{"compound": "C14H18CdO12S2", "space_group": "P-1", "method": "r2SCAN+rVV10", "hole mass (at 17° from a) [m_e]": 3.5, "hole mass (at 17° from c) [m_e]": 9.7, "hole mass (at 15° from the normal to the ac plane) [m_e]": 16}
{"compound": "Sr2AgAs2O8", "space_group": "C2/m", "method": "r2SCAN shifted to the HSE06 gap", "refractive index at long wavelengths": 1.85, "electronic permittivity": 3.43, "refractive index at 589 nm": 2.14, "birefringence at long wavelengths": 0.296, "birefringence at 589 nm": 0.908, "onset of direct absorption at 1 per μm [eV]": 2.36}
{"compound": "strontium aluminum plutonium oxide (SrAlPuO6)", "space_group": "P-31c", "method": "r2SCAN+U", "mean Bader charge (Sr) [e]": 1.71, "mean Bader charge (Al) [e]": 2.59, "mean Bader charge (Pu) [e]": 2.75, "mean Bader charge (O) [e]": -1.18}
{"compound": "C8H6Cl2Cu2N4", "space_group": "P2_1/c", "method": "r2SCAN+rVV10", "bulk over shear modulus": 2.64, "longitudinal sound speed [km/s]": 3.68, "transverse sound speed [km/s]": 1.85, "mean sound speed [km/s]": 2.07, "Debye temperature [K]": 275, "minimum lattice thermal conductivity [W/(m K)]": 0.81}
{"compound": "C11H8Cl2N2OZn", "space_group": "C2/c", "method": "r2SCAN+rVV10", "shear modulus [GPa]": 6.6, "Young's modulus [GPa]": 17.2, "Poisson ratio": 0.31, "density [g/cm³]": 1.85, "hydrostatic bulk modulus [GPa]": 13.2, "universal anisotropy index": 1.6}
{"compound": "MgPtGa5", "space_group": "P4/mmm", "method": "r2SCAN meta-GGA", "mean Bader basin volume (Mg) [Å³]": 5.9, "mean Bader basin volume (Pt) [Å³]": 23.6, "mean Bader basin volume (Ga) [Å³]": 18.7}
{"compound": "Zr5SiSb2", "space_group": "I4/mcm", "method": "r2SCAN meta-GGA", "volume [Å³ per atom]": 21.0}
{"compound": "MoCo2Ni", "space_group": "I4/mmm", "method": "r2SCAN meta-GGA", "remark": "metallic, and in good metals electrons carry most of the heat", "bulk over shear modulus": 2.63, "longitudinal sound speed [km/s]": 5.96, "transverse sound speed [km/s]": 2.99, "mean sound speed [km/s]": 3.36, "Debye temperature [K]": 436, "minimum lattice thermal conductivity [W/(m K)]": 1.3}